DFT results

C8H8I4 in #14 (ε_[010] = +3%, uniaxial) was studied in rVV10, where its directionally averaged hole effective mass (harmonic mean) equals 1.380 m₀, its strain energy Es equals 0.554 meV/atom and its uniaxial normal stress (compression negative) equals 0.385 GPa.
ZrO2 in Pca21 (+3% biaxial strain in the (010) plane, other dimensions held) was studied in DFT-r2SCAN, where its directionally averaged hole effective mass (harmonic mean) equals 2.230 m₀, its strain energy Es equals 24.64 meV/atom and its mean in-plane normal stress in the tension-positive convention equals 10.16 GPa.
Within optB88-vdW, KIrS2 in #166 is found to have a directionally averaged hole effective mass (harmonic mean) of 0.955 m₀, a Hill-averaged shear modulus GH of 44.07 GPa, an aggregate Young's modulus Y (VRH) of 111.3 GPa, a C11 of 172.9 GPa and a C12 of 50.42 GPa.
Within MGGAC, C5H8N4O4 in Cc (at 2 GPa) is found to have a directionally averaged hole effective mass (harmonic mean) of 3.042 m₀.